Calculated properties

RS-DDH predicts that GaInLi<sub>2</sub>S<sub>4</sub> (I-4) has a calculated largest E<sub>g</sub> near the Fermi energy of 4.148 eV and a calculated E<sub>gap</sub> (HOMO-LUMO) of 4.148 eV.
SCAN predicts that V<sub>Cr</sub><sup>0</sup> in Al<sub>6</sub>CrTi (P4/mmm) (supercell of 32 atoms) has a mean density of states in a window of roughly ±0.4 eV centred on E<sub>F</sub> of 0.341 states/eV per atom, a DOS spin polarization near E<sub>F</sub> of -18.83 %, a total spin magnetic moment of the cell of 5.04 μB and a maximum local spin moment of 2.792 μB.
r²SCAN+rVV10 gives a neutral Co vacancy in SrCoGe2 (R-3m) (32-atom cell, from the pure elements) (remark: doubtful: it includes the strain energy of another functional's geometry) a formation enthalpy of 0.55 eV.
r2SCAN predicts that a neutral Ru-on-Mo antisite (site 2 of 2) in NbMo2RuN4 (P3m1) (32-atom cell, from the pure elements) has a formation enthalpy of 1.99 eV.
BEEF-vdW predicts that V<sub>Pb</sub><sup>0</sup> (site 2 of 2) in FeLiO<sub>6</sub>Pb<sub>2</sub> (R3) (supercell of 40 atoms) has a mean density of states in a window of roughly ±0.4 eV centred on E<sub>F</sub> of 0.220 states/eV per atom, a DOS spin polarization near E<sub>F</sub> of -86.03 %, a total spin magnetic moment of the cell of 8.043 μB and a maximum local spin moment of 1.796 μB.
PBEsol gives the B<sub>2</sub>U (11-20) surface (P6/mmm) (10.7 Å thick film) a mean density of states in a window of roughly ±0.2 eV centred on E<sub>F</sub> of 1.302 states/eV per atom.
r2SCAN predicts that Sb<sub>Sn</sub> in C<sub>6</sub>Si<sub>5</sub>Sn (P-4m2) (1 out of 4) has an a of 3.153 Å, a cell length c of 13.47 Å, a ⟨d<sub>NN</sub>⟩ (dopant site, 4-fold coordination) of 2.096 Å and a change in average atomic volume of -0.093 %.
PET-OMat-S (machine-learned potential) predicts that a neutral Sn vacancy (site 2 of 3) in SnGe (P-1) (24-atom cell, Ge-rich) has a formation enthalpy of 1.85 eV.
HSE06 predicts that Br<sub>6</sub>CdRb<sub>4</sub> (R-3c) has a calculated largest E<sub>g</sub> near the Fermi energy of 4.472 eV and a calculated E<sub>gap</sub> (HOMO-LUMO) of 4.472 eV.
WC predicts that the chalcopyrite BCuSe<sub>2</sub> (110) surface (I-42d) (3.7 Å thick film) has a VBM depth below vacuum of 5.70 eV.
WC predicts that a neutral Ge vacancy (site 2 of 5) in Sn3Ge5 (Cm) (32-atom cell) has a mean density of states in a window of roughly ±0.4 eV centred on E<sub>F</sub> of 0.194 states/eV per atom.
r2SCAN gives the Al<sub>2</sub>Sc (10-10) surface (P6<sub>3</sub>/mmc) (9.2 Å thick film) an average nearest-neighbour interatomic distance of 2.766 Å, a z<sub>max</sub> − z<sub>min</sub> of the slab's atomic positions of 8.060 Å and a separation of the closest pair of atoms of 2.507 Å.